First-principles data

DFT (r2SCAN) gives Ce2GeTaN5 (space group Cmc2_1, No. 36) a net spin moment of 0.08 μB/atom.
DFT (r2SCAN) predicts that LaNp4O12 (space group C2/m, No. 12) has a net spin moment of 0.41 μB/atom.
r2SCAN+U+rVV10 gives Rb3NaMnCl6 (space group R-3m, No. 166) a net spin moment of 0.00 μB/atom.
r2SCAN+U predicts that CsUCl4 (space group C2/c) has a net spin moment of 0.50 μB/atom.